Computed values

According to GGA-PBEsol, a Ni_Pt center in YPt2Pd [P4/mmm, No. 123] (1 in 16) has a density of states within about 0.4 eV of the Fermi level of 0.715 states/eV per atom.

At the r²SCAN+rVV10+SOC level, a CaAuAs(11-20) slab [P-6m2, No. 187] (15.2 Å film) shows a density of states within about 0.2 eV of the Fermi level of 0.244 states/eV per atom.

At the PET-OMat-S (machine-learned potential) level, a MgVCo2(110) slab [P4/mmm, No. 123] (6.1 Å film) shows a surface energy of 1.9 J/m2.

According to GGA-PBEsol, MgRuO4 [P2/c, No. 13] has an elastic Debye temperature of 559.9 K.

At the r²SCAN+D3(BJ)-ATM level, a TiV5(100) slab [Cmmm, No. 65] (10.8 Å film) shows a calculated band gap of 0.0 eV.

According to r²SCAN, VRh2Ga [P4/mmm, No. 123] has a volume of 13 Å³/atom.

At the PET-OMat-S (machine-learned potential) level, Ag4Au2Cu [Immm, No. 71] shows a shear modulus (Hill average) of 19.91 GPa, a Young's modulus (Hill average) of 56.17 GPa, a highest zone-centre vibration of the computed cell of 167.4 cm⁻¹, a Poisson's ratio (Hill average) of 0.411, a longitudinal speed of sound in a polycrystal of 3.259 km/s and a transverse speed of sound in a polycrystal of 1.268 km/s.

At the PET-OMat-S (machine-learned potential) level, Ni6CoCu2In6 [R-3] shows a formation energy of 0.0 eV/atom.

At the HSEsol level, a MgZn2S2Se(010) slab [Imm2, No. 44] (11.8 Å film) shows a calculated smallest direct gap of 3.167 eV.

At the AM05 level, an Ag_Pt center (site 3 of 5) in Pt12Ni3Cu [P4/mmm, No. 123] (8.33% Ag) (remark: doubtful) shows a net spin moment of the cell of 3.129 μB.

According to r²SCAN, LiCu3ZrTe4 [P-43m, No. 215] has a lattice constant a of 6.180 Å, a density of 5.623 g/cm³, a mean distance to the nearest neighbour of 2.668 Å and a mean distance from Zr to its 4 nearest neighbours of 2.700 Å.

According to r²SCAN, Zr4WGe3 [I4/mcm, No. 140] has a bulk modulus of 153 GPa.

According to MVS, a Pd2TeSe6(0001) slab [P-31m, No. 162] (19.4 Å film) has a density of states within about 0.2 eV of the Fermi level of 0.410 states/eV per atom.

At the Stillinger-Weber (force field) level, Zn6S5Se [C222] shows a volume of 20 Å³/atom.

At the HSE06 level, a sheet of InSb2Se (remark: doubtful) shows a work function of 5.5 eV.

At the HSE06 level, a Ra2TeH2(101) slab [I4/mmm, No. 139] (4.2 Å film) shows a calculated smallest direct gap of 2.689 eV.

According to TPSS, a V_Mg⁰ center in RbMg4P2As [P4/mmm, No. 123] (32-atom cell, from the pure elements) (remark: doubtful: it includes the strain energy of another functional's geometry) has a formation energy of 3.1 eV.

According to r²SCAN, a V_Ta⁰ center in TaNb3C2N2 [P-6m2, No. 187] (32-atom cell, from the pure elements) has a formation energy of 4.2 eV.

At the HSE06@PBE level, the (010) surface of Al2GaP2As [Imm2] (5.9 Å film) shows a calculated band gap of 1.1 eV.

At the WC level, Y8CoAg2 [C2/m, No. 12] shows a volume of 26 Å³/atom.

At the HSE06 level, a Cl_C center (site 1 of 4) in Hf5ZrC4N2 [P3m1, No. 156] (1 in 16) shows a density of states within about 0.4 eV of the Fermi level of 0.155 states/eV per atom.

At the r²SCAN level, the (10-10) surface of FeCoSi [P-62m] (20.3 Å film) shows a density of states within about 0.2 eV of the Fermi level of 0.491 states/eV per atom, a spin polarisation near the Fermi level of -49.54 % and a largest spin moment on one atom of 2.852 μB.

According to vdW-DF2, a La_i⁰ center in La2Zn5Sn [P21/m, No. 11] (32-atom cell) has a density of states within about 0.4 eV of the Fermi level of 0.480 states/eV per atom.

According to BEEF-vdW, a Nb_Ta center in Ta2PdSe6 [C2/m, No. 12] (1 in 6) has a density of states within about 0.4 eV of the Fermi level of 0.190 states/eV per atom.